Simulation summary

Within LAK on r2SCAN geometries, an O atom (bonded to 1 In, 1 Ga and 2 Zn; 3.35 Å from the defect) at interstitial H (charge -1; as H on metal; nearest metals Zn at 1.8 Å, In at 1.8 Å, Zn at 3.2 Å, Ga at 3.4 Å and Ga at 3.7 Å) in amorphous In-Ga-Zn oxide (In:Ga:Zn = 4:1:1) (remark: such values missed their lab check; a learned potential made the glass; usually not the lowest form at this charge; includes a lasting rearrangement of the glass) is found to have a C_Q(¹⁷O) of -3.52 MHz.

Within HSE06 hybrid DFT, interstitial C near the SiO2/4H-SiC interfaces on both polar faces (SiO2/4H-SiC interface #2 (C-face, (000-1)), 4.5 Å on the amorphous SiO2 side, neighbours 1 O + 1 Si for q = +2 and 1 O + 2 Si for q = -2) (remark: one site in one model; includes a wider rearrangement of the stack; its rebonding leaves an atom further out short of a bond; involves a charge that breaks a bond of the interface's own; not converged with the cell's size; this method missed its lab check) is found to have a spacing of the (q/q−1) and (q+1/q) charge transition levels, U_eff = ε(q/q−1) − ε(q+1/q), at q = 0 of 2.61 eV and a spacing of the (q/q−1) and (q+1/q) charge transition levels, U_eff = ε(q/q−1) − ε(q+1/q), at q = -1 of 0.73 eV.